Calculated properties

crystal & case & functional & remark & E$_{B}$(Co 2p3/2) (E$_{F}$ = 0, calibrated to one experimental line) [eV] \\
\hline
bare Co(0001) slab & surface Co atom (bonded to 9 Co, and to C and O of the adsorbate; 0.1 Å above the adsorbate-free surface's top heavy atom) beside intact adsorbed MeCHO, surface concentration Γ = 1.19 nm⁻² & PBEsol ΔSCF on r2SCAN+rVV10 geometries & its calibration, in a metal, may not carry over; about the mean of a spin-split line & 778.32 \\
clean CoSi$_{2}$(111) with the surface stacking sequence Si/Co/Si & surface Co atom (bonded to 7 Si, and to Zn of the adsorbate; 0.6 Å below the adsorbate-free surface's top heavy atom) beside reacted ZnMe2 (split into CH3Zn (on Co) and CH3 (on Si)), surface concentration Γ = 0.91 nm⁻² & RPBE ΔSCF on r2SCAN+rVV10 geometries & its lab check passed, but had no case like this; its calibration, in a metal, may not carry over; other products may be lower & 778.46 \\